{"compound": "LiNbO3-type LiTaO₃", "system": "Pt_Ta defect", "method": "DD-RSH-CAM", "distance from the Pt atom to its nearest neighbour, O (charge +3) [Å]": 1.93, "displacement of the Pt atom from the lattice site (charge +3) [Å]": 0.15, "distance from the Pt atom to its nearest neighbour, O (charge +2) [Å]": 1.95, "displacement of the Pt atom from the lattice site (charge +2) [Å]": 0.19, "distance from the Pt atom to its nearest neighbour, O (charge +1) [Å]": 1.93, "displacement of the Pt atom from the lattice site (charge +1) [Å]": 0.15}